DFT-r2SCAN run on Ti2Fe2RhPtAl2 [P-4m2] finished: nearest neighbours (Ti–Fe) = 2.58 Å, nearest neighbours (Ti–Rh) = 2.58 Å, nearest neighbours (Fe–Al) = 2.59 Å, nearest neighbours (Pt–Al) = 2.60 Å
DFT-r2SCAN run on TaIr [P21/m] finished: nearest neighbours (Ta–Ir) = 2.61 Å
r2SCAN+rVV10 run on C12H14Cl2N4Pd2 [P21/c] finished: nearest neighbours (H–Cl) = 2.31 Å
DFT-r2SCAN run on Ni9IrGe2 [P4/mmm] finished: nearest neighbours (Ni–Ge) = 2.49 Å, nearest neighbours (Ni–Ni) = 2.50 Å, nearest neighbours (Ni–Ir) = 2.52 Å
DFT-r2SCAN run on Hf2CuSi2 [C2/m] finished: nearest neighbours (Cu–Si) = 2.31 Å, nearest neighbours (Hf–Si) = 2.71 Å
r2SCAN+rVV10 run on Tl2Nb3Cl9 [C2/m] finished: nearest neighbours (Nb–Cl) = 2.46 Å, nearest neighbours (Tl–Cl) = 3.05 Å
r2SCAN+U run on Rb4BaMn3F12 [Im-3m] finished: nearest neighbours (Mn–F) = 2.00 Å, nearest neighbours (Ba–F) = 2.44 Å, nearest neighbours (Rb–F) = 3.14 Å
r2SCAN+U run on LuUO4 [R-3m] finished: nearest neighbours (U–O) = 2.13 Å, nearest neighbours (Lu–O) = 2.29 Å
r2SCAN+rVV10 run on vacancy-ordered double perovskite Cs2TeBr6 [Fm-3m] finished: nearest neighbours (Te–Br) = 2.72 Å, nearest neighbours (Cs–Br) = 3.84 Å
DFT-r2SCAN run on RhCuGa2 [I-4m2] finished: nearest neighbours (Cu–Ga) = 2.56 Å, nearest neighbours (Rh–Ga) = 2.56 Å
DFT-r2SCAN run on Hf3N2 [R3m] finished: nearest neighbours (Hf–N) = 2.23 Å
r2SCAN+U run on Sr2MnHfO6 [P4/mmm] finished: nearest neighbours (Mn–O) = 1.85 Å, nearest neighbours (Hf–O) = 2.00 Å, nearest neighbours (Sr–O) = 2.72 Å
DFT-r2SCAN run on SnTc(PO4)2 [C2/m] finished: nearest neighbours (P–O) = 1.51 Å, nearest neighbours (Tc–O) = 1.96 Å, nearest neighbours (Sn–O) = 2.48 Å
r2SCAN+rVV10 run on Mg3Ga2Se6 [R3] finished: nearest neighbours (Ga–Se) = 2.42 Å, nearest neighbours (Mg–Se) = 2.46 Å
DFT-r2SCAN run on Rb2Tl2ZnF6 [C2/m] finished: nearest neighbours (Zn–F) = 2.01 Å, nearest neighbours (Tl–F) = 2.54 Å, nearest neighbours (Rb–F) = 2.73 Å
DFT-r2SCAN run on LiSrP3O9 [P-1] finished: nearest neighbours (P–O) = 1.49 Å, nearest neighbours (Li–O) = 1.97 Å, nearest neighbours (Sr–O) = 2.47 Å
DFT-r2SCAN run on NbAl [P4/mmm] finished: nearest neighbours (Al–Al) = 2.83 Å, nearest neighbours (Nb–Nb) = 2.83 Å
r2SCAN+rVV10 run on KNbI6 [F-43m] finished: nearest neighbours (Nb–I) = 2.76 Å, nearest neighbours (K–I) = 3.98 Å
r2SCAN+rVV10 run on La2PbSe [I41/amd] finished: nearest neighbours (La–Se) = 3.11 Å, nearest neighbours (La–Pb) = 3.19 Å
DFT-r2SCAN run on RbSe2IO8 [C2/m] finished: nearest neighbours (Se–O) = 1.61 Å, nearest neighbours (I–O) = 2.14 Å, nearest neighbours (Rb–O) = 2.87 Å
DFT-r2SCAN run on Ca2ScPt7As3 [I-4m2] finished: nearest neighbours (Pt–As) = 2.38 Å, nearest neighbours (Pt–Pt) = 2.82 Å, nearest neighbours (Sc–Pt) = 2.82 Å, nearest neighbours (Ca–Pt) = 3.09 Å
DFT-r2SCAN run on LaCu2Ag [R-3m] finished: nearest neighbours (Cu–Ag) = 2.61 Å, nearest neighbours (La–Cu) = 2.92 Å
DFT-r2SCAN run on LaRuRhP2 [I-4m2] finished: nearest neighbours (Rh–P) = 2.33 Å, nearest neighbours (Ru–P) = 2.33 Å, nearest neighbours (La–P) = 3.23 Å
r2SCAN+U+rVV10 run on RbWBr6 [C2/c] finished: nearest neighbours (W–Br) = 2.49 Å, nearest neighbours (Rb–Br) = 3.63 Å
DFT-r2SCAN run on Ga11O15N [P1] finished: nearest neighbours (Ga–O) = 1.82 Å, nearest neighbours (Ga–N) = 1.87 Å
DFT-r2SCAN run on ZrPd2Al3 [P6/mmm] finished: nearest neighbours (Pd–Al) = 2.56 Å, nearest neighbours (Zr–Pd) = 3.03 Å
r2SCAN+rVV10 run on La5HgTe4 [I4/m] finished: nearest neighbours (La–Hg) = 3.17 Å, nearest neighbours (La–Te) = 3.23 Å
DFT-r2SCAN run on BaPdO3 [P63cm] finished: nearest neighbours (Pd–O) = 2.01 Å, nearest neighbours (Ba–O) = 2.73 Å
DFT-r2SCAN run on NaLi5Cl6 [C2/m] finished: nearest neighbours (Li–Cl) = 2.49 Å, nearest neighbours (Na–Cl) = 2.69 Å
DFT-r2SCAN run on SrAg2Ga2 [I4/mmm] finished: nearest neighbours (Ga–Ga) = 2.51 Å, nearest neighbours (Ag–Ga) = 2.65 Å, nearest neighbours (Sr–Ag) = 3.43 Å
DFT-r2SCAN run on EuYSi2O7 [C2] finished: nearest neighbours (Si–O) = 1.62 Å, nearest neighbours (Y–O) = 2.25 Å, nearest neighbours (Eu–O) = 2.29 Å
DFT-r2SCAN run on Li2BaMg2Si2 [R-3m] finished: nearest neighbours (Li–Si) = 2.64 Å, nearest neighbours (Mg–Si) = 2.76 Å, nearest neighbours (Ba–Mg) = 3.55 Å